Calculated properties

Formula; Case; Theory; Remark; ¹⁷O quadrupolar coupling constant C_Q [MHz]
low-density a-InGaZnO4 (ρ = 5.53 g/cm³); "O atom (bonded to 1 In, 1 Ga and 2 Zn; 3.40 Å from the defect) at interstitial H (charge +1; as a hydroxyl; nearest metals In at 2.6 Å, In at 2.7 Å, Zn at 2.8 Å, Zn at 3.0 Å and In at 3.1 Å)"; HSE06 on r²SCAN geometries; "such values missed their lab check; a learned potential made the glass"; -1.81